DFT results

At the ωB97X-D3(BJ) level, the gas-phase formation of PtH2F4 and AlH2F from PtHF5 and AlH3 via ligand exchange shows a new Pt–H bond length in the first product of 2.15 Å, a Mayer bond order of the new Pt-H bond in the first product of 0.00, a partial atomic charge (Hirshfeld) on Pt in product 1 of 0.69 e, a r(Al–F) for the bond formed in the second product of 1.66 Å, a Mayer bond order of the new Al-F bond in the second product of 1.08 and a Hirshfeld partial charge q(Al) in the second product of 0.61 e. According to ωB97X-D3(BJ), the gas-phase formation of PtH2(CO)2 and BH2CH3 from PtH(CH3)(CO)2 and BH3 via ligand exchange has a new Pt–H bond length in the first product of 1.60 Å, a Mayer bond order of the new Pt-H bond in the first product of 0.85, a partial atomic charge (Hirshfeld) on Pt in product 1 of 0.11 e, a r(B–C) for the bond formed in the second product of 1.56 Å, a Mayer bond order of the new B-C bond in the second product of 1.16 and a Hirshfeld partial charge q(B) in the second product of 0.18 e.